Calculated properties

According to ωB97M-V/SMD//B3LYP-D4, the aqueous Zr(OH)3-OZr(OH)3 + OH⁻ reaction (Zr–O cleavage, ZrO2 cluster model) (with 2 extra water molecules treated explicitly, 1 mol L⁻¹ etchant, via hydrolysis) (remark: this method missed its lab check; includes the metal's uptake of water; the metal may hold too few waters; forms with a further bridge, which can be much lower, were left out) has a relative electronic energy of the pre-reactive complex (separated reactants set to zero) of -174.0 kJ mol⁻¹, a ZPE-uncorrected electronic energy of the Zr–O scission saddle point relative to the separated-reactant limit of -133.0 kJ mol⁻¹ and a ΔE_elec of the product complex vs. separated reactants of -132.0 kJ mol⁻¹.
At the RPBE ΔSCF on r2SCAN+rVV10 geometries level, a Sn atom (bonded to 3 Co of the surface) of reacted SnCl4 (split into Sn (on Co) and 4 × Cl (on Co)) on uncovered (0001) face of cobalt (coverage 1.19 × 10¹⁴ cm⁻²) (remark: its lab check passed, but had no case like this; its calibration, in a metal, may not carry over; other products may be lower) shows a Sn 3d5/2 core-level binding energy (CLBE, Fermi-level reference, aligned to one measured peak) of 484.75 eV.
At the r2SCAN level, H_i in an a-Al2O3 stack between TiN(001) electrodes with 5.2 O/nm² in excess (4.4 Å from the outermost electrode plane at interface 1, in a-Al2O3, 8.6×10¹³ cm⁻²) (remark: one site in one model; includes another atom's leaving its site) shows a ΔN_Bader of the electrode due to the defect (positive for electrons gained) of 0.49, a net atomic charge of H from Bader analysis of 0.60 e and a closest-neighbor bond length of the H atom, to O of 0.960 Å.
According to r2SCAN, Ir migration by the vacancy mechanism in TiC [Fm-3m] (on C's site, paired with a vacancy of C) (remark: not checked against measurements) has a solute–vacancy binding energy (positive = attractive) of 0.58 eV.
According to BEEF-vdW + harmonic transition-state theory on rescaled rev-vdW-DF2 geometries and vibrations, oxygen in-diffusion at the Ni-terminated δ-Ni2Si(100) surface (axes b < a < c, the most weakly bound atom of an adsorbed layer of 9.6 O atoms/nm² (5 per cell), with the others left on the surface, from its most stable site on the surface to that up to 2.15 Å deep) (remark: not checked against measurements; metastable, as a structure with another adatom moved lies lower; magnetic, but relaxed without spin; the highest saddle may be that of a move along the surface; the saddle leads to a state with another adatom moved) has a decimal logarithm of the rate constant k in reciprocal seconds at 200 °C of 5.0, a decimal logarithm of the rate constant k in reciprocal seconds at 300 °C of 6.5 and a decimal logarithm of the rate constant k in reciprocal seconds at 400 °C of 7.5.
According to PBEsol at r2SCAN's lattice, Cl on Te's site in ZnTe [F-43m] (charge +1, C3v symmetry) has a mean Cl–Zn distance over 3 neighbors of the defect Cl atom in a 64-site cell with one k-point of 2.584 Å.
According to PBEsol ΔSCF on r2SCAN+rVV10 geometries, a surface Ru atom (bonded to H and 9 Ru, and to C of the adsorbate; level with the adsorbate-free surface's top heavy atom) beside intact adsorbed W(NtBu)2(NMe2)2 on bare Ru(0001) (coverage 0.63 per nm²) (remark: its lab check passed, but had no case like this; partly dissociated, with a bond stretched by over 18%; at best metastable, as a reacted form is lower) has a Ru 3d5/2 core-level binding energy (CLBE, Fermi-level reference, aligned to one measured peak) of 279.75 eV and a XPS chemical shift of Ru 3d5/2 from the substrate component of -0.24 eV.
According to r2SCAN+rVV10, Sn-doped polar orthorhombic ZrO2 (Pca2₁) with Sn on 6.25% of cation sites ((001) thin film, in-plane biaxial strain +2%, one Zr30Sn2O64 quasirandom supercell, homogeneous ferroelectric switching along the polar/spacer layer-exchange path) (remark: not checked against measurements; the path passes a structure below both polar states) has a barrier height for polarization switching of 12.4 meV per formula unit.
At the optB88-vdW on rev-vdW-DF2 geometries level, an ordered monolayer of the amine C10H6F17N (R-NH2 → RNH2*, R = 1H,1H,2H,2H-perfluorodecyl) on bare tetragonal SrTiO3(001), SrO-ended (1-molecule cell, 3.3 molecules/nm²) (remark: this kind of calculation missed its lab check; such changes were mostly too negative) shows a work function shift ΔΦ on coating (vacuum-level step, excluding band bending) of -0.35 eV.
According to RPBE at r2SCAN's lattice, a vacancy–H defect pair (V_Ga–H_i) in gallium antimonide (-2 charge state, C_3v configuration) has a bond length r(H–Sb) at the defect centre (64-site cell, one-point Brillouin-zone sampling) of 1.735 Å.
At the PBEsol on r2SCAN+rVV10 geometries level, a capacitor stack at 0 V (film: wurtzite AlN (0001), both electrodes: Ru (0001)) (8 cation planes thick, hcp Ru strained to fit the film, abrupt single-domain model, with 1/3 N removed for each outermost cation at its top interface, polarized away from the top interface) (remark: not checked against measurements; includes any change in the interface's reconstruction) shows an energy change from the stoichiometric interface (relative to N2 at 0 K, uncorrected) of 2.55 eV per N removed.
At the PBEsol level, magnesium at the Σ13 (431)[-111] symmetric tilt boundary of face-centered cubic Cu (solute concentration at the boundary of 1 atom/0.98 nm²) (remark: only its sign in r2SCAN was checked against measurements) shows a change in Griffith work of interfacial separation per solute atom (Rice-Wang, negative if embrittling), solute kept at the site where cleavage finds it of 0.02 eV.
At the ωB97M-V/C-PCM//B3LYP-D4 level, the aqueous oxidation of the Ge-H bond of GeH2(GeH3)-H (a cluster model of germanium) by peracetic acid with HF (1 mol dm⁻³ preassociated etchant, 3 further water molecules treated explicitly, oxidation in one elementary step) (remark: this method missed its lab check; the change with temperature is unreliable; B3LYP-D4 and ωB97M-V disagree, so the saddle may be misplaced; probably too high, as this functional overestimates saddles with a long O-O bond; ωB97M-V's barriers for Ge and SiGe are far above those from measured etch rates) shows a log10 of the Eyring rate constant per bond (s⁻¹) at 80 °C and 1 M preassociated etchant of -9.7.
According to HISS, a Si dangling bond (backed by two Si and one O) with added O near the interface of Al2O3 on Si(001) (0.6 Å from the bottom Al2O3/Si(001) interface (interface 2), on the Si side) (remark: one site in one model; the site was built around H, so may be tight; a lower structure may be missing; the passivant also bonds to other atoms; not checked against measurements) has a binding energy of O relative to a free O atom (positive if bound), charge state -1 before and after binding of 7.69 eV, an E_bind (isolated O atom reference, EF = E_VBM(Si), > 0 if bound) of 6.50 eV, a BE relative to gas-phase atomic O (EF = (EC + EV)/2 of Si, positive = favorable binding) of 7.61 eV and an O binding energy with respect to the isolated atom, Fermi energy at the conduction-band edge of Si (positive if binding is favourable) of 7.69 eV.
At the r2SCAN on r2SCAN+rVV10 geometries level, a free-standing (001) film of 6 cation layers cut from antipolar orthorhombic (Pbca) Hf0.5Zr0.5O2 (indexed on a 10.0 × 5.2 × 5.1 Å cell, Hf and Zr in alternate planes, bare, doped with 2 La for Hf and 1 O vacancy per 53 Å² cell, dopants in the middle layers) (remark: not checked against measurements; the doped film is only metastable) shows an energy to incorporate lanthanum from hexagonal La2O3 while expelling monoclinic HfO2 of 0.410 eV per La and an absolute value of the change in the vacuum potential jump on dopant incorporation of 0.55 eV.
At the r2SCAN level, vanadium at the Si position next to a vacancy on the Si sublattice in 4H-silicon carbide (Si(h) and Si(k) sites, total magnetization 2 μ_B (q = -1) and 1 μ_B (q = -2)) (remark: the spin is unsure; such values missed their lab check) shows an E_rel (q = -1, from the q = -2 geometry) of 0.33 eV, a Huang–Rhys factor for lattice relaxation after the charge-state change -2 → -1, evaluated in charge state -1 of 7.0, an energy of the effective phonon mode at charge -1, 1D configuration coordinate for the -1/-2 transition of 38 meV, an E_rel (q = -2, from the q = -1 geometry) of 0.33 eV, a Huang–Rhys factor for lattice relaxation after the charge-state change -1 → -2, evaluated in charge state -2 of 6.8 and an energy of the effective phonon mode at charge -2, 1D configuration coordinate for the -1/-2 transition of 40 meV.
According to ωB97M-V/SMD//B3LYP-D4, the aqueous cleavage of the Ge-O bond of GeH2(GeH3)-OH (a cluster model of germanium) by F⁻ (3 further explicit waters, etchant at 1 mol/L, associative path) (remark: this method missed its lab check; the change with temperature is unreliable; rough, as its top isn't a saddle) has a log10(k_Eyring/s⁻¹) per bond at 80 °C with 1 mol/L etchant of -0.9.
According to r2SCAN with HSE06 band edges, Br on F's site in alpha-AlF3 [R-3c] (remark: an unsure finite-size correction; the carriers may be the host's own; a charge may not be stable; the host's gap may be too narrow) has a (3+/2+) CTL above the VBM of 0.33 eV and a (3+/2+) CTL below the CBM of 10.19 eV.
According to LAK on r2SCAN geometries, a Ga atom (bonded to 5 O; 3.70 Å from the defect) at an O vacancy holding one H (charge -1; as H on metal; the missing O was bonded to 1 In and 3 Ga; nearest metals Ga at 1.4 Å, Ga at 2.0 Å, Ga at 2.3 Å, In at 3.1 Å and Ga at 3.3 Å) in amorphous In-Ga-O with In:Ga = 1:2 (remark: such values missed their lab check; a learned potential made the glass; metals trap two of the electrons, and in HSE06 such forms are almost never as stable as charge +1) has a ⁷¹Ga NMR quadrupolar coupling parameter C_Q of 16.1 MHz.
According to r2SCAN, an O atom (bonded to 2 Ga and 1 Zn; 3.03 Å from the defect) at interstitial H (charge -1; as H on metal; nearest metals Zn at 1.6 Å, Zn at 1.6 Å, Ga at 2.7 Å, Ga at 3.0 Å and Ga at 3.4 Å) in amorphous Ga-Zn-O with Ga:Zn = 1:1 (remark: not checked against measurements; a learned potential made the glass; usually not the lowest form at this charge; includes a lasting rearrangement of the glass; without the cell's charged background, about 0.2 eV higher per unit of positive charge; with the core hole its sign may differ) has an initial-state contribution to the O 1s binding energy shift from the average over O atoms in the defect-free film of -0.12 eV and a change in the atom's initial-state O 1s binding energy on introducing the defect of 0.03 eV.
At the LAK on r2SCAN geometries level, a Zn atom (bonded to 4 O at 1.94 to 1.98 Å) in amorphous In-Zn-O with In:Zn = 1:3 (quenched structure 6, no defects) (remark: such values missed their lab check; a learned potential made the glass) shows a ⁶⁷Zn quadrupole coupling C_Q (eQV_zz/h) of 17.1 MHz.
According to r2SCAN+rVV10, a metal-ferroelectric-metal stack of (001)-oriented P4mm BaTiO3 and Pt(001) electrodes at zero bias (17 cation planes, BaO-terminated, fcc Pt strained to the film, abrupt single-domain model, all outermost cations at the top interface replaced by Ca, P pointing away from the top interface, planes numbered from the interface P points away from) (remark: not checked against measurements) has a g(EF) for cation layer 1 of 0.011 per eV per cation, a g(EF) for cation layer 2 of 0.033 per eV per cation, a g(EF) for cation layer 3 of 0.00039 per eV per cation, a g(EF) for cation layer 4 of 0.0018 per eV per cation, a g(EF) for cation layer 5 of 1.8e-05 per eV per cation and a g(EF) for cation layer 6 of 0.00013 per eV per cation.
According to r2SCAN+rVV10 on rescaled r2SCAN geometries, C trapped at a vacancy of Hf in HfB2 [P6/mmm] (remark: not checked against measurements) has a common logarithm of the vacancy content per matrix atom that puts half of the C in C–vacancy complexes at 100 °C of -19.7, a common logarithm of the vacancy content per matrix atom that puts half of the C in C–vacancy complexes at 400 °C of -11.6 and a common logarithm of the vacancy content per matrix atom that puts half of the C in C–vacancy complexes at 800 °C of -7.9.
According to r2SCAN+rVV10, Cr/m-ZrO2(-111) (single adatom, clean surface) (remark: this method missed its lab check on metal adatoms) has a ΔE_ads from the free atom (negative = exothermic) of -1.342 eV.
According to RPBE + harmonic transition-state theory on rescaled r2SCAN geometries and vibrations, I_i diffusion in cubic nickel monoaluminide [Pm-3m, cubic] (ground state I on an Al site with the Al atom pushed out, 1 bar I2, dilute limit, no compound formation) (remark: not checked against measurements; the lowest interstitial has a host atom off its site, which may take a high barrier to reach; the small cell strains the interstitial, raising its energy; the small cell strains the saddle, raising its energy; one saddle of the network is mostly a move of host atoms, with an assumed prefactor; reaching this path from the most stable site may cost more) has a common logarithm of the permeability coefficient in atoms per metre per second at 100 °C of -113.4, a common logarithm of the permeability coefficient in atoms per metre per second at 400 °C of -55.0 and a common logarithm of the permeability coefficient in atoms per metre per second at 800 °C of -27.9.
According to LAK on r2SCAN geometries, an O atom (bonded to 2 In and 2 Ga; to 2 In and 1 Ga without the defect; 3.20 Å from the defect) at two interstitial H from a split H2 (charge 0; as one H on metal and a hydroxyl; the metals nearest to either H are In at 1.7 Å, Zn at 2.4 Å, Zn at 2.4 Å, In at 2.8 Å and Zn at 3.4 Å) in low-density amorphous InGaZnO4 (4.75 g/cm³) (remark: such values missed their lab check; a learned potential made the glass; the structure isn't a minimum in HSE06) has a ¹⁷O NMR quadrupolar coupling parameter C_Q of 2.80 MHz.
According to HSE06, a La–Zr defect pair (La_Al–Zr_Al) in sapphire (aluminum oxide) (charge -1, spin 1, about C1 symmetry, nucleus: Al with 6 O at 1.83 to 2.03 Å, 3.53 Å from the atom with the most spin) (remark: the isotropic part lacks core polarization) has a principal ²⁷Al hyperfine coupling of smallest magnitude of 10.1 MHz, an intermediate-magnitude principal component of A(²⁷Al) of 10.3 MHz and a largest-magnitude principal component of A(²⁷Al) of 12.1 MHz.
According to PBEsol, the band of the O-H stretch of OH bonded to Hf (the 3rd highest in wavenumber of 3 such; one mode per cell) at the reacting site after the step O-Hf(C5H5)(OH)2* + H2O → O-Hf(OH)3* + CpH (earlier: HfCp(NMe2)3 binds at O-H and loses NMe2 as HNMe2, then H2O replaces the grafted group's NMe2 with OH, releasing HNMe2 (twice)) on hydroxylated (101) face of α-cristobalite SiO2 with 4.9 OH nm⁻² present as single silanols (supercell cross-section 1.6 nm²) (remark: not checked against measurements; the product may have lower forms) has an out-of-plane IR intensity per cell of 17 km/mol.
At the PBEsol on HSE06 geometries level, a B–H defect pair (B_Si–H_i) in zircon-type hafnium orthosilicate (charge -1, spin 1/2, about C1 symmetry, nucleus: O with 1 Si at 1.65 Å and 2 Hf at 2.08 to 2.26 Å, 2.81 Å from the atom with the most spin) (remark: this charge is never the stable one) shows a ¹⁷O isotropic hyperfine coupling constant of -42.7 MHz, an anisotropic ¹⁷O hyperfine coupling constant b (A∥ = a + 2b) of -6.49 MHz, a ¹⁷O quadrupolar coupling constant CQ of 2.67 MHz and a net spin within the atom's Voronoi cell of 0.052 electrons.
According to r2SCAN+rVV10//rev-vdW-DF2, adsorbed CH3C(O)CC(CH3)O on Mo(110) with preadsorbed O at 11.4 atoms/nm² (cell cross-section 1.75 nm^2) (remark: the same calculation in rev-vdW-DF2 missed its lab check on clean surfaces; the layer has a lower arrangement that the search missed) has a formation energy relative to CH4(g), H2O(g) and H2(g) of 4.18 eV.
According to PBEsol on HSE06 geometries, Cu at the La position in hexagonal lanthana (charge +2, spin 1, about C1 symmetry, nucleus: La with 7 O at 2.29 to 2.69 Å, 2.67 Å from the atom with the most spin) (remark: a lower, rearranged state exists) has a net spin within the atom's Voronoi cell of 0.013 electrons.
At the r2SCAN level, an O atom (bonded to 2 In and 2 Zn; 2.77 Å from the defect) at interstitial H (charge +1; as a hydroxyl; nearest metals Zn at 2.4 Å, Zn at 2.5 Å, Zn at 2.5 Å, In at 2.6 Å and Zn at 2.6 Å) in amorphous In-Zn-O with In:Zn = 1:2 (remark: not checked against measurements; a learned potential made the glass; without the cell's charged background, about 0.2 eV higher per unit of positive charge; with the core hole its sign may differ) shows an initial-state contribution to the O 1s binding energy shift from the average over O atoms in the defect-free film of 0.05 eV and a change in the atom's initial-state O 1s binding energy on introducing the defect of 0.05 eV.